First-principles data

With OFR2, we obtain for Ti6BAs2 (space group P-62m) an E_f of -0.85 eV per atom.
With r2SCAN-L, we obtain for HfIr (space group P4/mmm) an E_f of -0.94 eV per atom. As measured, HfIr (phase not stated) has a formation enthalpy of -196.1 kJ/mol (crystal structure not reported).
With rVV10, we obtain for SnB2O3F2 (space group P31m) an E_f of -2.48 eV per atom.
Calculations on ordered Hf0.5Ti0.5S2 (space group Pmn21) with LDA yield an E_f of -1.53 eV per atom.
Calculations on ZrNi3B (space group Pm-3m) with RPA@r2SCAN yield an E_f of -0.27 eV per atom.
Calculations on strontium zincate (space group P4/mmm) with SevenNet-l3i5 (machine-learned potential) yield an E_f of -1.96 eV per atom.
With vdW-DF-cx, we obtain for Sc4PTe4 (space group C2/m) (remark: doubtful: it includes the strain energy of another functional's geometry) an E_f of -1.38 eV per atom.
Calculations on Mg4Au3Ga (space group P4/mmm) with r2SCAN yield an E_f of -0.49 eV per atom.
Calculations on NbMo2In9 (space group Fmmm) with WC (remark: doubtful: it includes the strain energy of another functional's geometry) yield an E_f of 0.21 eV per atom.
Calculations on CaS2 (space group Immm) with MACE-MPA-0 (machine-learned potential) yield an E_f of -1.31 eV per atom.
Calculations on YAu3Ge (space group P4mm) with r2SCAN+SOC yield an E_f of -0.53 eV per atom.
Calculations on V2TiSiC4 (space group P3m1) with LAK (remark: doubtful: it includes the strain energy of another functional's geometry) yield an E_f of -0.08 eV per atom.